Calculated properties

Task: estimate the GFN1-xTB (tight binding) result for monoclinic C6Si5Sn (Cm) ((001) in-plane biaxial strain of +1.2%).
Answer: hole conductivity effective mass (directional harmonic mean) 0.886 mₑ, energy difference ΔE with respect to the unstrained lattice 3.533 meV/atom and average in-plane stress (tensile positive) 4.089 GPa

Q: What does GLLB-SC give for InGa3P4 (Cm) (+2.4% biaxial strain in the (100) plane)?
A: The hole conductivity effective mass (directional harmonic mean) is 0.249 mₑ.

Q: What does PBE+D3(BJ) give for monoclinic MoS3SeW (Cm) ((100) in-plane biaxial strain of +0.75%)?
A: The hole conductivity effective mass (directional harmonic mean) is 0.708 mₑ, the energy difference ΔE with respect to the unstrained lattice is 1.566 meV/atom and the average in-plane stress (tensile positive) is 1.982 GPa.

Q: What does GGA-PBEsol give for tetragonal O2Ti (P4_2/nmc) (8 GPa) (remark: doubtful)?
A: The hole conductivity effective mass (directional harmonic mean) is 1.056 mₑ.
In experiments on O2Ti (anatase, I41/amd) at ambient pressure, the hole mass is 0.8 m_e (298 K).

Q: What does LDA give for rhombohedral Al4As7Ga3 (R3m) (+1.5% shear deformation between [1-100] and [0001])?
A: The hole conductivity effective mass (directional harmonic mean) is 0.124 mₑ.

Q: What does r²SCAN give for Sn2ScTaO6 (Fm-3m) (at 20 GPa)?
A: The hole conductivity effective mass (directional harmonic mean) is 0.364 mₑ.

Q: What does GGA-PBEsol give for rhombohedral BiLiO6Pb2 (R3)?
A: The hole conductivity effective mass (directional harmonic mean) is 1.907 mₑ.

Q: What does GGA-PBE give for cubic Mg4O8PbSi (F-43m) ((111) in-plane biaxial strain of +3%) (remark: doubtful)?
A: The hole conductivity effective mass (directional harmonic mean) is 2.403 mₑ.

Q: What does r²SCAN give for monoclinic Pb7S6Se (C2/m) (uniaxially strained by +2% along [001], zero transverse strain)?
A: The hole conductivity effective mass (directional harmonic mean) is 0.158 mₑ, the energy difference ΔE with respect to the unstrained lattice is 2.782 meV/atom and the tension-positive uniaxial stress is 1.635 GPa.

Task: estimate the GGA-PBE result for tetragonal LaNaO6Ti2 (P4/mmm) (remark: doubtful).
Answer: hole conductivity effective mass (directional harmonic mean) 1.266 mₑ

Task: estimate the mBJ result for orthorhombic ordered Mg0.4Zn0.6O (Imm2).
Answer: hole conductivity effective mass (directional harmonic mean) 1.520 mₑ

Task: estimate the GLLB-SC result for CdZn3S4 (Cm) (at 12 GPa).
Answer: hole conductivity effective mass (directional harmonic mean) 0.533 mₑ

Task: estimate the revPBE result for RbLiSO (P3m1).
Answer: hole conductivity effective mass (directional harmonic mean) 2.869 mₑ

Task: estimate the PBE+SOC result for a 2D sheet of C2NbSb (uniaxial strain of -2.4% in the sheet plane, transverse to the shortest primitive vector).
Answer: hole conductivity effective mass (directional harmonic mean) 0.602 mₑ

Task: estimate the GGA-PBE result for monoclinic Al2Ga3InN6 (Cm) ((001) in-plane biaxial strain of +1.5%).
Answer: hole conductivity effective mass (directional harmonic mean) 0.565 mₑ, energy difference ΔE with respect to the unstrained lattice 5.987 meV/atom and average in-plane stress (tensile positive) 5.309 GPa

Task: estimate the r²SCAN result for alpha-O8V2Zn3 ((100) biaxial strain, ε∥ = +2.4%, ε⊥ = 0) (remark: doubtful).
Answer: hole conductivity effective mass (directional harmonic mean) 1.565 mₑ

Task: estimate the r²SCAN result for trigonal C2K2Pt (P-3m1) (remark: doubtful).
Answer: hole conductivity effective mass (directional harmonic mean) 0.468 mₑ

Q: What does MS2 give for a 2D sheet of ordered ZrSe1.5S0.5 (+1.5% in-plane biaxial strain)?
A: The hole conductivity effective mass (directional harmonic mean) is 0.224 mₑ, the energy difference ΔE with respect to the unstrained lattice is 4.086 meV/atom and the mean in-plane stress (σxx + σyy)/2 (negative in compression) is 1.202 N/m.

Task: estimate the LAK result for tetragonal AlCdInTe4 (I-4).
Answer: hole conductivity effective mass (directional harmonic mean) 0.323 mₑ

Q: What does GGA-PBE give for rhombohedral Bi2FeO6Sc (R3) ((0001) in-plane biaxial strain of -2%) (remark: doubtful)?
A: The hole conductivity effective mass (directional harmonic mean) is 3.138 mₑ.

Task: estimate the LAK result for hexagonal Ag2Ba2CTe (P-6m2).
Answer: hole conductivity effective mass (directional harmonic mean) 0.137 mₑ

Task: estimate the r²SCAN result for trigonal CeO3Sr (P3m1).
Answer: hole conductivity effective mass (directional harmonic mean) 2.826 mₑ, G_VRH 33.21 GPa, E_VRH 90.61 GPa, elastic stiffness c11 188.2 GPa and elastic stiffness c12 132.9 GPa

Task: estimate the GGA-PBE result for monoclinic CdO8W2Zn (P2) (uniaxial strain ∥ [100]: +1.6%) (remark: doubtful).
Answer: hole conductivity effective mass (directional harmonic mean) 2.382 mₑ

Task: estimate the optB88-vdW result for tetragonal IrO6Sr2V (I4/m) (remark: doubtful: the gap is so narrow that the bands may be inverted).
Answer: hole conductivity effective mass (directional harmonic mean) 1.792 mₑ